Relaxed structures from a DFT study of an O vacancy near the interface of amorphous Al2O3 on ZnO(11-20)

They can include metastable forms and reference structures, such as a clean host or a free molecule. Learned potentials proposed many of the starting structures, and made any amorphous part.

A periodic cell (Al100O277Zn128), relaxed in HSE06:
505
Lattice="11.2082 10.4233 0 -11.2082 10.4233 0 0 0 24.4161" pbc="T T T"
Zn -3.681 13.135 0.247
Zn 7.535 13.129 0.253
O -7.262 7.172 0.499
O 3.945 7.174 0.499
O -1.548 1.749 0.576
Zn 3.838 5.167 0.602
O 7.549 10.047 0.588
O -3.655 10.051 0.58
Zn -1.659 10.216 0.58
Zn 9.545 10.212 0.579
O -1.537 12.174 0.576
Zn 3.839 15.589 0.602
O -3.651 4.605 0.722
O 1.862 4.642 0.739
O -3.653 15.032 0.721
O 1.864 15.064 0.739
Zn 1.853 2.632 0.774
O -1.737 7.298 0.818
Zn -3.581 7.933 0.8
Zn 1.995 7.93 0.768
Zn 7.625 7.93 0.8
O -9.208 9.822 0.821
O 2.003 9.826 0.823
O -7.432 12.516 0.827
O 3.78 12.517 0.828
Zn 1.857 13.056 0.777
O -1.738 17.718 0.816
Zn 1.993 18.348 0.763
Zn -1.896 5.26 0.908
Zn -7.464 10.505 0.912
Zn 3.749 10.506 0.916
Zn -1.896 15.68 0.906
O -4.494 12.513 2.204
O 6.716 12.509 2.211
Zn -0.867 2.535 2.253
O 4.725 4.661 2.282
Zn -4.568 5.209 2.266
O -4.523 7.214 2.347
Zn -6.379 7.82 2.252
Zn 4.827 7.82 2.254
O -6.341 9.811 2.331
O -0.827 9.789 2.338
O 4.868 9.81 2.336
O 10.375 9.787 2.338
Zn -4.483 10.559 2.294
Zn 6.726 10.555 2.308
Zn -0.863 12.958 2.254
O 4.727 15.082 2.282
Zn -4.57 15.635 2.265
O 1.037 1.987 2.383
O -0.807 4.538 2.36
O 1.122 7.195 2.426
O 6.684 7.217 2.35
Zn -0.734 7.831 2.417
Zn -10.179 10.418 2.356
Zn 1.034 10.418 2.361
O 1.041 12.411 2.385
Zn -6.336 13.113 2.385
Zn 4.875 13.112 2.388
O -0.806 14.961 2.357
O 1.121 17.617 2.423
Zn -0.735 18.252 2.413
Zn 1.032 5.24 2.461
Zn 1.033 15.661 2.459
O -1.73 1.976 3.932
O -3.622 4.604 3.931
O -7.296 7.219 3.905
O 3.913 7.22 3.908
O -3.598 9.806 3.9
O 7.606 9.807 3.926
O -7.306 12.406 3.948
O -1.73 12.4 3.932
Zn -3.595 13.055 3.863
Zn 7.611 13.051 3.871
O -3.624 15.031 3.931
Zn 2.021 2.585 3.984
O 2.017 4.569 4.003
Zn -1.748 5.181 3.992
Zn 3.87 5.239 3.954
O -1.716 7.167 3.994
Zn -3.587 7.817 3.966
Zn 2.044 7.848 4.023
Zn 7.621 7.819 3.967
O -9.186 9.82 3.991
O 2.03 9.82 3.993
Zn -7.307 10.417 3.959
Zn -1.727 10.418 3.965
Zn 3.909 10.415 3.969
Zn 9.476 10.419 3.963
O 3.906 12.404 3.95
Zn 2.026 13.007 3.986
O 2.02 14.991 4.001
Zn -1.747 15.603 3.99
Zn 3.873 15.662 3.954
O -1.718 17.589 3.989
Zn 2.044 18.27 4.018
Zn -4.499 10.413 5.548
O -4.495 12.397 5.523
O 6.716 12.387 5.533
O 1.095 1.964 5.609
Zn -0.779 2.576 5.553
O -0.778 4.557 5.591
O 4.814 4.583 5.561
Zn -4.516 5.196 5.563
Zn 1.088 5.189 5.63
O -4.504 7.179 5.595
O 1.108 7.173 5.628
O 6.707 7.186 5.601
Zn -6.37 7.803 5.557
Zn -0.77 7.791 5.603
Zn 4.838 7.804 5.559
O -6.371 9.783 5.566
O -0.775 9.776 5.584
O 4.847 9.78 5.575
O 10.419 9.773 5.586
Zn -10.126 10.407 5.608
Zn 1.098 10.405 5.616
Zn 6.717 10.404 5.592
O 1.1 12.386 5.612
Zn -6.366 13.021 5.569
Zn -0.775 12.996 5.554
Zn 4.847 13.016 5.571
O -0.778 14.979 5.589
O 4.817 15.001 5.559
Zn -4.519 15.626 5.561
Zn 1.09 15.609 5.628
O 1.106 17.593 5.622
Zn -0.769 18.212 5.594
O -1.678 1.93 7.194
Zn 2.043 2.569 7.229
O -3.568 4.526 7.16
O 2.035 4.55 7.235
Zn -1.697 5.15 7.234
Zn 3.9 5.182 7.202
O -1.693 7.136 7.22
O -7.294 7.156 7.184
O 3.923 7.165 7.194
Zn -3.557 7.782 7.213
Zn 2.048 7.784 7.25
Zn 7.652 7.78 7.218
O -9.186 9.762 7.218
O -3.557 9.758 7.156
O 2.059 9.765 7.218
O 7.64 9.761 7.231
Zn -7.312 10.394 7.182
Zn -1.689 10.379 7.234
Zn 3.939 10.387 7.208
Zn 9.512 10.374 7.234
O -7.291 12.377 7.185
O -1.68 12.362 7.196
O 3.927 12.369 7.188
Zn -3.551 12.99 7.15
Zn 2.054 12.989 7.231
Zn 7.654 12.964 7.165
O -3.571 14.975 7.161
O 2.036 14.971 7.234
Zn -1.695 15.579 7.229
Zn 3.902 15.596 7.201
O -1.691 17.564 7.212
Zn 2.042 18.203 7.244
Zn -0.738 2.513 8.82
O -0.755 4.495 8.844
O 4.848 4.553 8.817
Zn -4.497 5.162 8.766
Zn -6.349 7.773 8.802
Zn -0.737 7.752 8.822
Zn 4.866 7.776 8.814
O -6.354 9.748 8.775
O 4.913 9.753 8.806
Zn -10.124 10.374 8.846
Zn -4.476 10.355 8.798
Zn 1.113 10.381 8.838
O -4.457 12.338 8.785
O 6.768 12.288 8.807
Zn -6.318 12.991 8.787
Zn -0.734 12.953 8.82
Zn 4.907 12.959 8.79
O -0.759 14.939 8.846
O 4.849 14.947 8.812
Zn -4.488 15.602 8.781
Zn -0.742 18.169 8.817
O 1.143 1.933 8.873
Zn 1.111 5.133 8.877
O -4.479 7.139 8.855
O 1.133 7.121 8.878
O 6.748 7.165 8.881
O -0.747 9.73 8.851
O 10.419 9.728 8.876
O 1.148 12.364 8.873
Zn 1.113 15.554 8.877
O 1.125 17.545 8.875
Zn 6.825 10.291 8.962
O -3.543 4.499 10.333
O -3.546 14.906 10.332
O -1.637 1.799 10.443
Zn 3.915 5.144 10.448
O -7.252 7.111 10.425
O -1.649 7.073 10.427
O 3.96 7.127 10.438
Zn 7.699 7.891 10.446
O -9.168 9.71 10.409
O -3.514 9.682 10.368
O 2.062 9.714 10.407
Zn -7.313 10.376 10.376
Zn 3.918 10.366 10.393
O -1.619 12.254 10.446
O -7.221 12.362 10.405
O 3.989 12.353 10.406
Zn -3.481 12.929 10.381
Zn 7.729 12.955 10.379
Zn 3.918 15.55 10.439
O -1.691 17.53 10.418
Zn 2.115 2.541 10.493
O 2.043 4.535 10.501
Zn -1.665 5.082 10.5
Zn -3.515 7.716 10.472
Zn 2.089 7.747 10.474
Zn 9.447 10.228 10.533
Zn 2.12 12.959 10.498
O 2.044 14.954 10.499
Zn -1.687 15.523 10.496
Zn 2.089 18.168 10.468
Zn -1.636 10.258 10.554
Zn 6.927 10.167 11.782
O -6.288 9.725 11.927
O 5 9.745 11.932
Zn -0.584 2.35 12.013
Zn -4.405 5.076 12.021
O 6.807 12.211 12.016
O -4.414 12.254 12.047
Zn -0.573 12.794 12.021
Zn -4.399 15.529 12.001
O 1.301 1.782 12.146
O -0.687 4.33 12.079
Zn -0.746 7.607 12.092
Zn -6.338 7.733 12.066
Zn 4.886 7.746 12.077
Zn -10.032 10.232 12.145
Zn -4.399 10.224 12.071
Zn -6.319 12.92 12.08
Zn 4.899 12.897 12.076
O -0.692 14.774 12.071
O -6.306 14.943 12.095
O 4.898 14.926 12.092
Zn -0.755 18.041 12.076
Zn 1.152 5.086 12.236
O -4.48 7.06 12.242
O 6.746 7.089 12.216
O 1.221 7.154 12.243
O -0.682 9.592 12.208
Zn 1.21 10.234 12.153
O 1.31 12.205 12.155
Zn 1.151 15.507 12.229
O 1.207 17.581 12.232
O -0.728 20.028 12.181
O -3.201 4.09 13.123
O -3.204 14.552 13.126
O -1.997 6.483 13.195
O -3.136 9.246 13.179
O 8.031 9.29 13.161
O -8.552 9.405 13.209
O 2.703 9.398 13.186
O -1.993 16.932 13.193
O 2.468 4.163 13.395
O 3.758 6.775 13.407
O 9.302 11.945 13.421
O -7.482 12.021 13.376
O -1.909 11.954 13.417
O 3.74 12.018 13.38
Al 7.746 12.831 13.417
Al -3.451 12.872 13.432
O 2.461 14.586 13.4
O 3.739 17.195 13.397
Al -7.062 10.315 13.505
Al 4.189 10.315 13.504
Al -1.557 4.801 13.641
Al 4.003 5.02 13.602
Al -3.35 7.549 13.582
Al 7.856 7.578 13.569
Al 2.301 7.759 13.581
Al -1.557 15.244 13.636
Al 3.997 15.44 13.596
Al 2.279 18.176 13.577
Al 2.177 2.39 13.756
Al 2.187 12.804 13.777
Al -1.624 9.935 13.9
Al 9.566 9.956 13.888
O 0.21 5.541 14.343
O 0.205 15.969 14.335
O 0.569 2.867 14.361
O 0.568 13.29 14.36
O -5.683 9.983 14.464
O -0.125 0.257 14.598
O 5.47 9.943 14.556
O -0.128 10.682 14.609
Al -0.819 1.946 14.845
O -1.275 8.325 14.82
O -4.42 12.422 14.822
Al -0.822 12.371 14.841
O 6.77 12.405 14.808
O -1.295 18.762 14.804
O -6.296 14.63 14.857
O 4.916 14.635 14.851
O -1.691 3.701 15.078
Al -0.06 7.065 15.147
O 1.357 8.128 15.077
O -1.696 14.129 15.067
Al -0.086 17.494 15.129
O 1.339 18.542 15.076
Al 1.278 4.342 15.294
O -3.689 7.317 15.33
O 7.514 7.329 15.318
Al 1.28 14.771 15.281
Al -4.427 10.691 15.383
Al 6.768 10.674 15.384
O -2.665 10.375 15.513
O 8.537 10.376 15.511
O 2.741 5.545 15.697
Al -10.236 9.854 15.7
Al 0.972 9.86 15.708
O -8.805 10.794 15.722
O 2.388 10.818 15.714
O 2.745 15.974 15.694
O 2.506 2.985 15.779
O 2.512 13.414 15.771
Al 6.149 13.634 15.942
Al -5.063 13.639 15.951
Al 3.774 4.146 16.257
O -4.353 4.85 16.251
O -6.231 7.7 16.331
O 4.975 7.687 16.336
Al -2.234 7.807 16.266
Al 3.78 14.575 16.251
O -4.353 15.277 16.251
Al -2.244 18.244 16.259
Al -4.899 6.523 16.427
Al 6.315 6.527 16.418
O -1.081 1.819 16.603
O -0.908 6.662 16.635
O -1.087 12.251 16.601
O -0.92 17.094 16.623
Al -1.239 3.577 16.779
Al -1.241 14.009 16.768
O 0.354 4.374 16.865
Al -8.058 11.93 16.855
Al 3.153 11.934 16.851
O -6.567 13.102 16.931
O 4.644 13.109 16.929
O 0.351 14.808 16.85
Al 3.442 6.734 16.979
Al 3.439 17.161 16.975
O -4.877 10.496 17.068
O 6.341 10.496 17.08
Al -1.765 10.617 17.078
Al 9.438 10.612 17.078
O -0.132 9.736 17.203
O -0.134 20.156 17.196
O 7.267 13.166 17.344
O -3.949 13.17 17.354
O 4.525 5.355 17.477
O 4.533 15.788 17.471
Al -6.19 9.123 17.614
Al 5.019 9.127 17.603
O 1.724 6.812 17.718
O -2.51 8.787 17.679
O 8.695 8.793 17.677
O 1.722 17.239 17.714
O -7.28 10.488 17.837
O 3.924 10.489 17.827
Al -3.794 4.564 17.908
Al -3.797 14.994 17.91
Al 0.179 5.91 17.974
O -4.015 6.571 18.002
Al 0.174 16.338 17.962
O -4.011 16.998 17.995
O -2.026 4.427 18.139
O -2.027 14.853 18.133
Al -4.188 11.683 18.224
Al 7.025 11.685 18.225
O -7.35 7.9 18.395
O 3.856 7.906 18.392
O -9.058 12.032 18.442
O 2.155 12.038 18.44
O -2.535 11.161 18.614
O 8.676 11.163 18.616
Al -0.117 19.463 18.849
O 2.766 4.157 18.895
Al -3.63 8.079 18.863
Al 7.575 8.081 18.862
Al -0.118 9.041 18.855
O 2.77 14.587 18.89
Al 4.493 4.485 19.038
Al 4.498 14.91 19.031
Al 1.319 3.055 19.121
O -0.522 7.317 19.12
Al 2.342 7.661 19.133
O -5.076 9.093 19.132
O 6.127 9.089 19.133
Al 1.32 13.483 19.118
O -0.524 17.74 19.114
Al 2.341 18.081 19.132
Al -8.38 10.563 19.18
Al 2.829 10.565 19.175
O -4.958 14.593 19.23
O 6.253 14.586 19.226
O -9.587 9.252 19.289
O 1.621 9.255 19.291
O -0.345 2.393 19.366
O 0.374 4.755 19.394
O -0.344 12.816 19.366
O 0.372 15.178 19.38
Al -1.247 3.954 19.731
Al -1.246 14.378 19.723
O -4.921 11.895 19.911
O 6.289 11.894 19.912
Al -1.527 11.694 20.077
Al 9.682 11.691 20.079
O -0.826 9.958 20.193
O 10.384 9.956 20.189
O -2.567 2.781 20.302
O -2.568 13.206 20.298
Al -5.487 10.252 20.429
Al 5.721 10.251 20.427
O 2.176 6.652 20.479
O -3.061 7.729 20.488
O 8.147 7.729 20.485
Al -4.241 13.556 20.504
Al 6.968 13.554 20.506
O 2.175 17.073 20.479
Al -1.412 6.963 20.633
O -7.291 10.306 20.638
O 3.917 10.31 20.636
Al -1.412 17.387 20.628
Al 2.327 4.816 20.675
Al 2.337 15.24 20.674
O 4.189 4.736 20.783
O 4.196 15.161 20.778
O 1.753 3.056 20.892
O -1.74 5.237 20.889
O 1.757 13.484 20.887
O -1.739 15.659 20.886
O -4.331 4.372 21.795
O -0.181 7.628 21.761
O -4.573 9.649 21.819
O 6.634 9.649 21.82
O -4.332 14.795 21.795
O -0.181 18.053 21.757
Al -0.332 20.364 21.948
O -1.072 1.182 21.964
Al -0.332 9.949 21.951
O -9.824 10.584 22.018
O 1.385 10.591 22.021
O -1.069 11.613 21.964
Al 5.288 5.077 22.096
O -5.749 6.836 22.138
O 5.458 6.836 22.138
Al 1.603 7.112 22.128
Al -4.11 7.782 22.098
Al 7.097 7.782 22.097
Al 5.29 15.5 22.096
Al 1.603 17.532 22.129
Al 1.647 1.961 22.204
Al 1.65 12.392 22.203
Al -8.064 10.113 22.317
Al 3.145 10.118 22.316
O 1.835 5.296 22.366
O 1.842 15.716 22.365
Al -2.557 4.945 22.481
O -8.269 8.278 22.517
O 2.939 8.282 22.515
Al -2.559 15.368 22.477
O -7.903 11.994 22.705
O 3.307 11.999 22.705
O -2.735 6.787 22.77
O -2.736 17.209 22.767
O -2.409 3.318 23.106
O -2.414 13.741 23.107
Al -1.086 2.272 23.364
Al -6.629 7.924 23.39
Al 4.579 7.926 23.39
O -1.044 9.233 23.424
Al -1.085 12.702 23.364
O -1.045 19.652 23.425
O 0.679 2.725 23.505
Al -0.986 7.374 23.533
O 0.681 13.168 23.5
O -6.577 14.588 23.492
O 4.633 14.589 23.49
Al -0.986 17.793 23.532
O -0.894 5.339 23.582
O -6.692 9.81 23.559
O 4.517 9.812 23.559
Al -4.848 10.16 23.589
Al 6.36 10.159 23.591
O -5.084 11.994 23.626
O 6.128 11.993 23.628
O -0.895 15.758 23.577
Al -6.653 12.813 23.657
Al 4.559 12.814 23.659
Al 0.853 5.142 23.774
O -4.818 8.251 23.785
O 6.39 8.25 23.785
Al 0.853 15.55 23.768
O 0.879 7.02 23.902
O 0.877 17.436 23.899
